DFT results

crystal & symmetry & case & method & result \\
\hline
K₃BeH₅ (potassium beryllium hydride) & I4/mcm & - & DD-RSH-CAM & calculated band gap 6.92 eV \\
Sr₂CrRuO₆ (strontium chromium ruthenium oxide) & I4/m & double counting: following, kelvin: 600 & PBEsol+DMFT at 600 K, paramagnetic & DMFT spectral gap in the paramagnetic state 1.2 eV; DMFT long-time local moment along one axis in the paramagnetic state, maximum over sites 2.8 μB; maximum DMFT instantaneous local moment √⟨m_z²⟩ 3.01 μB \\
Rb2KTaSe4 & I-42m & - & DFT-r2SCAN & ΔE_f -1.32 eV per atom \\
IrSiS & P21/c & - & DFT-r2SCAN & total magnetic moment per atom 0.00 Bohr magnetons per atom \\
Ti3NbSb2 & Immm & - & DFT-PBE & total magnetic moment per atom 0.00 Bohr magnetons per atom \\
Li2FeTeO6 & P1 & - & r2SCAN+U & largest site-resolved magnetic moment 1.83 μB; spontaneous magnetization 0.23 T \\
Zr-Ru-Ir-Sn compound Zr₃RuIr₂Sn₃ & I4̄m2 & - & DFT-r2SCAN & ΔE_f -0.67 eV per atom \\
zinc phosphorus trisulfide & C2/m & - & DFT-HSE06 & calculated lowest direct bandgap 3.56 eV \\